Crystal & Symmetry & System & Theory & Computed min. direct gap [eV] & experimental value \\
\hline
rutile TiO2 & P42/mnm & (100) surface, 4.6 Å film & DFT-LDA & 3.330 & bulk TiO2 (rutile, P42/mnm): smallest direct gap = 3.2 eV \\
(010) orthorhombic Ge5 Si1 surface & Imm2 & 18.2 Å film, hydrogen-capped & DFT (PBE) & 0.822 & - \\